Simulation summary

At the DFT (PBEsol) level, trigonal Pt$_{3}$Ir$_{2}$Co$_{5}$ in P3m1 ((0001) in-plane biaxial strain of +1.5%) shows a net magnetic moment of 0.96 μB/atom.
At the r²SCAN+D3(BJ) level, α-oxygen (under an applied pressure of 4.5 GPa) shows a net magnetic moment of 1.00 μB/atom.
At the DFT (r2SCAN) level, rhombohedral Fe$_{2}$Co$_{3}$Ni$_{2}$ in R3m shows a net magnetic moment of 1.80 μB/atom.
At the hybrid DFT (HSE06) level, monoclinic Mg$_{2}$IrO$_{4}$ in P2/m shows a net magnetic moment of 0.14 μB/atom.
At the hybrid DFT (HSE06) level, orthorhombic Ta$_{5}$VCo$_{10}$ in Immm ((001) in-plane biaxial strain of +3%, no out-of-plane cell relaxation) shows a net magnetic moment of 0.95 μB/atom.
According to MS-B86bl, tetragonal Mn$_{2}$NiIn$_{3}$ in P4/mmm ((110) in-plane biaxial strain of +3%) has a net magnetic moment of 1.13 μB/atom.
According to DFT (PBEsol), tetragonal CeCoSb$_{2}$ in P4/nmm (ferromagnetic alignment) has a net magnetic moment of 0.20 μB/atom.
At the optB88-vdW level, tetragonal CoIr$_{4}$Fe$_{3}$ in I4/mmm shows a net magnetic moment of 0.81 μB/atom.
According to DFT-LDA, trigonal NbMn$_{8}$Co$_{3}$ in P3m1 has a net magnetic moment of 0.25 μB/atom.
According to DFT (PBEsol), rhombohedral CsRb$_{3}$Gd$_{4}$Te$_{8}$ in R-3m has a net magnetic moment of 1.75 μB/atom.
At the DFT (PBEsol) level, B2 CoFe (-0.8% [001] uniaxial strain) shows a net magnetic moment of 2.23 μB/atom. As measured, unstrained CoFe (Pm-3m) has a saturation moment per atom of 2.5 μB (0 K).
At the r²SCAN+rVV10 level, monoclinic NiS$_{2}$F$_{2}$ in C2/m shows a net magnetic moment of 0.36 μB/atom.
At the DFT (PBEsol) level, hexagonal MnP$_{2}$ (manganese diphosphide) in P6/mmm (remark: not the ground state) shows a net magnetic moment of 0.00 μB/atom.
According to optB88-vdW, LiY2RuO6 in P21/c has a net magnetic moment of 0.30 μB/atom.
At the vdW-DF-C09 level, monoclinic Na$_{2}$AuCoO$_{4}$ in Pm (under an applied pressure of 8 GPa) shows a net magnetic moment of 0.00 μB/atom.
At the DFT (PBEsol) level, MnAg3Se4 in I-42m (spins ferromagnetic) shows a net magnetic moment of 0.26 μB/atom.